First-principles data

DFT-r2SCAN gives a Ga atom (bonded to 5 O; 3.50 Å from the defect) at an O vacancy (charge +2; the missing O was bonded to 3 Ga; nearest metals Ga at 1.9 Å, Ga at 2.2 Å, Ga at 2.6 Å, In at 2.8 Å and Ga at 3.1 Å) in amorphous InGaO_x (In/Ga = 1/2) (remark: not checked against measurements; a learned potential made the glass; includes a lasting rearrangement of the glass; without the cell's charged background, about 0.2 eV higher per unit of positive charge; with the core hole its sign may differ) an initial-state Ga 1s core-level shift (CLS) from the mean Ga binding energy in the defect-free film of -0.25 eV and an initial-state chemical shift of the Ga 1s XPS binding energy from the same atom's defect-free value of -0.09 eV.
rev-vdW-DF2 predicts that the Al(CH3)2Cl adsorbate on the Al termination of θ-CuAl2(001) with an existing iodine adlayer of 6.8 atoms nm⁻² (1.46 nm² cell) (remark: this method missed its lab check on clean surfaces) has an adsorption energy (negative values indicate binding) of -0.58 eV.
HISS gives chromium on the aluminum site (CrAl) in wurtzite aluminum nitride (P63mc, No. 186) (net spin 3 μB at charge 0 and 4 μB at charge -1) a configuration coordinate displacement ΔQ for the 0/-1 transition of 1.07 amu^½ Å and a maximum atomic displacement between charge states 0 and -1 of 0.14 Å.
DD-PBE0 on HSE06 geometries gives fluorine on the oxygen site complexed with magnesium on the hafnium site (FO–MgHf) in monoclinic hafnium oxide (P21/c, No. 14) (charge 0, spin 1/2, on the O site with 3 Hf at a mean 2.08 Å, about C1 symmetry, nucleus: Hf with 7 O at 2.04 to 2.23 Å, 2.23 Å from the atom with the most spin) (remark: this charge is never the stable one) a ∫(ρ↑ − ρ↓) dV over the atom's Voronoi cell of -0.012 electrons.
RPBE on r2SCAN geometries predicts that Fe on Al's site in NbAl3 (I4/mmm) (the lowest of the inequivalent sites) (remark: not checked against measurements) has a solution energy of Fe relative to bulk Fe and bulk Al of 1.12 eV.
DFT-r2SCAN gives a Zn atom (bonded to 4 O; 3.61 Å from the defect) at an O vacancy holding one H (charge +1; as H on metal; the missing O was bonded to 2 In and 2 Zn; nearest metals Zn at 2.0 Å, In at 2.3 Å, In at 2.3 Å, Zn at 3.0 Å and Zn at 3.1 Å) in amorphous In-Ga-Zn oxide (In:Ga:Zn = 2:1:3) (remark: not checked against measurements; a learned potential made the glass; without the cell's charged background, about 0.2 eV higher per unit of positive charge; with the core hole its sign may differ) an initial-state Zn 1s core-level shift (CLS) from the mean Zn binding energy in the defect-free film of 0.12 eV and an initial-state chemical shift of the Zn 1s XPS binding energy from the same atom's defect-free value of 0.20 eV.
DFT-HSE06 gives a regular Si-Si bond adjacent to the SiO2-on-relaxed-Si0.25Ge0.75(001) interface (0.7 Å into the Si0.25Ge0.75 from interface 2, total charge 0, reaction: Si-Si + H2O → Si-OH + H-Si) (remark: one path at one site in one model; the bonds that change differ from those named; not checked against measurements) an activation energy of the reverse reaction of 1.54 eV.
DD-r2SCAN gives C on Si's site next to Hf on Si's site in beta-Si3N4 (P63/m) (net spin 1 μB at charge +1 and 0 μB at charge 0, in a metastable form at charge 0) (remark: such values missed their lab check) a PL FWHM (0 K, electron capture, initial charge +1) of 0.59 eV.
RPBE//r2SCAN+rVV10 gives the removal of one surface atom as Rh(g) on rhodium (100) surface, bare before adsorption, with 27.9 × 10¹⁴ H atoms/cm² adsorbed (1.15 nm² cell) (remark: not checked against measurements; an upper bound; r2SCAN+rVV10's magnetism here may be an artefact) a ΔE_rem (minimum over sites found, any ligands supplied by the surface) of 6.63 eV.
r2SCAN + T-matrix and Boltzmann transport predicts that selenium on the oxygen site (SeO) in beta-gallium oxide (threefold (two octahedral Ga neighbors) O site, charge +2, Se relaxed off the site, no free-carrier scattering, 1e20 defects/cm³, averaged over directions) (remark: this method missed its lab check on dopants that give free carriers; the defect's scattering is probably a little low) has a lattice thermal conductivity κL at room temperature including only the force-constant perturbation of the defect of 13.8 W/m-K.
ωB97M-V/SMD//B3LYP-D4 predicts that the breaking of the Si-O bond in a cluster model of SiO2, SiF3-OSi(OH)3, on reaction with HF2⁻ in the aqueous phase (2 further explicit waters, etchant at 1 mol/L, associative path) (remark: this method missed its lab check; in ωB97M-V/SMD it lies below a neighboring minimum, so is no barrier from that side) has a TS3 free energy referenced to the free reactants (H transfer, 25 °C) of -41.4 kJ mol⁻¹.
RPBE gives fluorine interfacial diffusion at the coincidence-lattice interface of Cu(111) against Ru(0001) (matched at 13:12 surface cells, rotated by 16.1°, Ru strained by -2.7% and -2.7%) (remark: the same calculation in r2SCAN missed its lab check; an idealized interface) a Q along [-101] (formation + migration) of 1.10 eV, a Q along [1-21] (formation + migration) of 1.10 eV, a change in diffusion activation energy from bulk to boundary (direction of lowest activation energy) of 0.07 eV and an Ea,gb(min) − Ea,bulk + ΔE_seg of -0.32 eV.
rev-vdW-DF2 predicts that the decomposition of surface-bound MoO2I2 to surface-bound MoO2I and I on Mo(321) with 12.6 coadsorbed NH per nm² (1.11 nm² cell) has a breaking Mo-I bond distance at the TS of 3.95 Å, an absolute value of the transition-state imaginary frequency, frozen slab of 76 1/cm, a q_ads(TS), net Bader charge of -1.22 e and a ZPE correction to Ea,fwd of -0.02 eV.
DFT-r2SCAN gives dissolved Pd in tantalum nitride (P-62m, No. 189) (rich limits set by the pure elements or spontaneous vacancies, ignoring other compounds) (remark: not checked against measurements; may not be converged with the cell's size; this route is in doubt) a Q_int (equilibrium, Ta-rich, from the most stable site) of 7.14 eV and a Q_int (equilibrium, N-rich, from the most stable site) of 9.84 eV.
harmonic transition-state theory on RPBE//rev-vdW-DF2 gives the reaction AlH(CH3)2* → Al(CH3)2* + H* on Al/Ni-terminated NiAl(110) precovered with 5.3 CH3 per nm² (0.94 nm² cell) a log10(k1/s⁻¹), forward step, T = 200 °C of 10.8, a log10(k1/s⁻¹), forward step, T = 300 °C of 11.3, a log10(k1/s⁻¹), forward step, T = 400 °C of 11.6, a log10 of the reverse rate coefficient in s⁻¹ per surface site at 300 °C, for unit coverages of the reacting species of 9.8 and a log10 γ (reaction probability per gas-phase collision with the surface, no blocking by the layer, 300 °C) of -0.1.
r2SCAN on HSE06 geometries predicts that gallium on the aluminum site complexed with yttrium on the aluminum site (GaAl–YAl) in corundum (alumina) (charge -1, spin 1/2, about C1 symmetry, nucleus: Y with 6 O at 2.03 to 2.34 Å, part of the defect, 2.75 Å from the atom with the most spin) (remark: this charge is never the stable one; the isotropic part lacks core polarization) has an isotropic part of the ⁸⁹Y hyperfine tensor of -16.4 MHz and an anisotropic ⁸⁹Y hyperfine parameter b (A∥ = a + 2b) of -2.05 MHz.
rev-vdW-DF2 gives the band of the bend of OH bonded to two La (mixed with the bend of OH bonded to three La; one mode per cell) at the reacting site after the step O-H* + MoO2Cl2 → O-MoO2Cl* + HCl on hydroxylated (0001) surface of hexagonal La2O3 with 10.0 OH groups per square nanometer (1.2 nm² cell) (remark: such values missed their lab check in r2SCAN+rVV10; one of several forms of this termination; the product may have lower forms; less sure, as it couples to atoms that were held) an ω_harm of 514 1/cm.
DFT-r2SCAN predicts that a Zn atom (bonded to 4 O; 3.77 Å from the defect) at an O vacancy with one H 2.8 Å away (charge -1; as H on metal; the missing O was bonded to 3 Ga; the metals nearest to the vacant site are Ga at 1.5 Å, Ga at 1.6 Å, Ga at 2.5 Å, Zn at 3.3 Å and Zn at 3.7 Å) in amorphous Ga-Zn oxide (Ga:Zn = 1:2) (remark: not checked against measurements; a learned potential made the glass; metals trap two of the electrons, and in HSE06 such forms are almost never as stable as charge +1; without the cell's charged background, about 0.2 eV higher per unit of positive charge; with the core hole its sign may differ) has an initial-state Zn 1s core-level shift (CLS) from the mean Zn binding energy in the defect-free film of -0.12 eV and an initial-state chemical shift of the Zn 1s XPS binding energy from the same atom's defect-free value of 0.15 eV.
r2SCAN+rVV10 gives the reaction Si-O + CH3OH → Si-OCH3 + H-O of one molecule with one Si-O bond in Si2N2O glass (at one 1.63 Å bond picked for a low transition state, with the attacked Si bonded to 3 O and 1 N, and the leaving O to 2 Si at an angle of 122° to the bond, in the product) (remark: a learned potential made the glass; the attacked bond doesn't fully break) a partial charge of the attacked silicon from Bader analysis of 3.21 e, a leaving O Bader charge of -1.51 e, an atoms-in-molecules (AIM) net charge of the molecule's oxygen of -1.41 e and a net Bader charge on the transferring H of 0.68 e.
DFT-PBEsol predicts that wurtzite-type AlN with strontium substituted on 25% and hafnium on 25% of the cation sites (stress-free, one quasi-random Al24Sr12Hf12N48 cell, uniform polarization reversal through the layered hexagonal structure) (remark: not checked against measurements) has an energy barrier for polarization reversal of 150.8 meV per formula unit, an energy of the switched state referenced to the as-built state, dopants staying on the same sites of -5.5 meV per formula unit and a spontaneous polarisation along c, taken as half the switched charge of 97.1 μC/cm2.
HSE06 on r2SCAN+rVV10 geometries predicts that Pca2₁ HfO2 with 6.25% Sc on cation sites, compensated by vacancies on 1.56% of O sites ((111) film at +1% biaxial strain, one quasi-random Hf30Sc2O63 cell, uniform polarization reversal through the tetragonal structure) (remark: not checked against measurements; the tetragonal structure is distorted) has an energy barrier for polarization reversal of 61.2 meV per formula unit.
DFT-PBEsol predicts that the band of the Si-O stretch of OH bonded to Si (mixed with the bend of OH bonded to Si; motion of the slab's own bonds; the higher in wavenumber of 2 such; 2 modes per cell) at the reacting site after the step Hf-O-H* + SiMe3(NMe2) → Hf-O-SiMe3* + HNMe2 (earlier: HfCl4 binds at O-H and loses Cl as HCl, then H2O replaces the grafted group's Cl with OH, releasing HCl (three times)) on alpha-cristobalite SiO2 (101) surface carrying 4.9 × 10¹⁴ single silanols/cm² (1.6 nm² cell) (remark: another conformer than in r2SCAN+rVV10; the product may have lower forms) has a d_avg of the bonds involved in the stretching mode of 1.631 Å.
r2SCAN+rVV10 predicts that the ligand transfer F* + BF2Cl → Cl* + BF3, which hands Cl to a top Hf atom (originally bonded to 6 F) on HfF4(100) facet (1.52 nm² cell) (remark: this method missed its lab check on barriers) has an intrinsic barrier from the adsorbed state of 0.14 eV, an energy of the TS referenced to the separated reactants of -0.75 eV and a reverse reaction barrier with the products still adsorbed of 0.02 eV.
ωB97M-V/SMD//B3LYP-D4 with 12 explicit outer waters gives aqueous [Co(C5H7O2)2(H2O)2] (octahedral, quartet, ligand bound by 4 carbonyl O; ligand, in any protonation state: acetylacetonate) a total IAO charge on the outer water molecules of -0.12 e.